DFT results

## Mg2RuH6 [Fm-3m, cubic]
r²SCAN results
energy to give off H2: 0.85 eV per molecule
mass that the first step gives off as H2: 1.29 %

## AgFe2InTe4 [I-42m, tetragonal]
UppASD on a fit to orders in HSE06 results
Néel temperature that the spin dynamics takes: 278 K

## NaGeSbO5 [C2/c, monoclinic]
HSE results
computed least direct gap: 4.14 eV
computed band gap with spin-orbit coupling: 4.14 eV

## Rb3BS3 [P21/c, monoclinic]
r²SCAN+rVV10 results
bulk modulus: 18 GPa

## HgAs2O6 [P-31m, trigonal]
r²SCAN results
energy of formation: -1.14 eV per atom

## ZnAlON [Pmn21, orthorhombic]
r²SCAN results
volume: 11.0 Å³ per atom

## Heusler Ni2TaGa(331), ISPIN = 1
r²SCAN results
surface energy: 2.15 J/m²

## KTe3O6F [R-3, rhombohedral]
r²SCAN+rVV10 results
net moment: 0.00 μB per atom

## SbSeI [Pnma, orthorhombic]
HSE results
computed band gap: 1.99 eV
experimental value: band gap 1.7 eV

## Ta3GaC2 [P63/mmc, hexagonal]
derived from r²SCAN and from the RPA on formation and cohesion (on r²SCAN's orbitals) results
excess of the RPA's formation energy over the functional's: -0.03 eV per atom

## TaFeB3 [Cmcm, orthorhombic]
r²SCAN results
bulk modulus: 269 GPa

## ScMnPt6 [P4/mmm, tetragonal], double counting: fixed, bands: pbesol, kelvin: 600
PBEsol+DMFT at 600 K with a fixed double counting, paramagnetic results
paramagnet's gap by DMFT: 0.0 eV
paramagnet's largest lasting local moment along one axis by DMFT: 4.01 μB
largest instantaneous local moment along one axis by DMFT: 4.11 μB